Task: estimate the DFT-r2SCAN result for Ir1 O5 Y1 (C2/c).
Answer: mass per unit volume 6.18 g cm⁻³, decomposition energy ΔEd (compound minus competing phases) 135 meV/atom, cohesion energy 5.32 eV/atom and density of states at the Fermi level 0.43 per eV per atom

Task: estimate the r2SCAN, from the optical spectrum result for CaLaAg2O4 (P4/mmm).
Answer: free-carrier plasma energy 3.79 eV